Simulation summary

CaCuIn2 (Cmcm), (170) surface
functional: GGA-PBEsol
electron work function: 3.33 eV

Ho2S (No. 62), (011) slab
functional: r²SCAN
electron work function: 2.82 eV

L10 PdAu, (201) slab
functional: r²SCAN
electron work function: 5.17 eV

Ca2NiPd2 (No. 71), (112) slab, no spin
functional: r²SCAN
electron work function: 3.41 eV

Nd2GaSe (No. 63), (010) slab
functional: r²SCAN+rVV10
electron work function: 3.23 eV

Li2HgBi (No. 225), (111) slab
functional: r²SCAN+rVV10
electron work function: 3.91 eV

Sc2SbSe (No. 59), (012) slab
functional: r²SCAN
electron work function: 3.07 eV

Ca4Hg3Bi (No. 139), (101) slab
functional: r²SCAN
electron work function: 2.94 eV

ScCrC2 (No. 194), (0001) slab
functional: r²SCAN
electron work function: 3.37 eV

Mn2Co3Al (No. 65), (110) slab
functional: r²SCAN
electron work function: 4.32 eV

RhB (No. 194), (11-23) slab
functional: r²SCAN
electron work function: 4.96 eV

BaPd2S4 (No. 11), (101) slab
functional: r²SCAN
electron work function: 4.11 eV

Mn2Pt5Ge (No. 55), (201) slab
functional: r²SCAN+rVV10
electron work function: 5.10 eV

Hf4O (No. 64), (221) slab
functional: r²SCAN
electron work function: 3.83 eV

half-Heusler MgAuSn (F-43m), (110) surface
functional: r²SCAN
electron work function: 4.37 eV

BaMg5Au3 (No. 63), (010) slab
functional: r²SCAN
electron work function: 3.03 eV

Sc6VO12 (No. 148), (0001) slab
functional: r²SCAN
electron work function: 6.56 eV

YSc2Te4 (No. 12), (20-1) slab
functional: r²SCAN+rVV10
electron work function: 4.01 eV

FeCo3Al2 (No. 123), (102) slab
functional: r²SCAN+rVV10
electron work function: 4.49 eV

Sc3SiN (Cmcm), (110) surface
functional: r²SCAN
electron work function: 2.77 eV

Hf2Zr2N3 (No. 12), (001) slab
functional: r²SCAN
electron work function: 3.53 eV

RhPt3Sb8 (P2/m), (110) surface
functional: r²SCAN+rVV10
electron work function: 4.96 eV

CeAg2Si2 (I4/mmm), (110) surface
functional: r²SCAN
electron work function: 3.84 eV

Fe3Co4Si (R-3m), (01-15) surface
functional: r²SCAN
electron work function: 4.26 eV

La2Cu2Sn (No. 127), (201) slab
functional: r²SCAN
electron work function: 3.26 eV

Co8Ge (I4/mmm), (301) surface
functional: r²SCAN
electron work function: 4.92 eV

Hf2CuSi4 (No. 63), (010) slab
functional: r²SCAN
electron work function: 4.21 eV

Y2Fe3Al (R-3m), (01-15) surface
functional: r²SCAN
electron work function: 3.32 eV

In3Se2S2 (No. 12), (40-1) slab
functional: r²SCAN+rVV10
electron work function: 4.36 eV

La2Rh2Sn (No. 127), (201) slab
functional: r²SCAN
electron work function: 3.15 eV

TlSb (No. 186), (11-20) slab
functional: r²SCAN
electron work function: 4.50 eV

Zr3HgO (No. 221), (110) slab
functional: r²SCAN+rVV10
electron work function: 3.35 eV